At the SOGGA level, AgCu (space group P6/mmm) shows a compression modulus of 111 GPa. At the BEEF-vdW level, CdPb2Se2Te (space group P3m1) shows a hole effective mass mh* harmonically averaged over directions of 0.653 mₑ, a shear modulus (VRH average) of 15.99 GPa, a Hill-averaged Young's modulus of 42.73 GPa, a C11 of 63.03 GPa and a C12 of 33.69 GPa. At the DFT (r2SCAN) level, calcium pyroniobate (space group C2/m) shows a direction-averaged optical dielectric constant of 3.367 and a long-wavelength index of refraction (isotropic average) of 1.835. In experiments on Ca2Nb2O7 (P21), the refractive index is 2.16 (single crystal, middle principal value). At the DFT (LDA) level, TaPtAl (space group F-43m) (-2.4% uniaxial strain along [110]) shows a computed minimum direct band gap of 0.160 eV.